Computed values

Formula	Space group	Case	Method	Cell volume per atom [Å³ per atom]
BaPbTi2O6	No. 99	superlattice period 1 + 1	MACE-MPA-0 (machine-learned potential)	13.4
CdSiAsP	No. 24	superlattice period 1 + 1	HSE06	22.5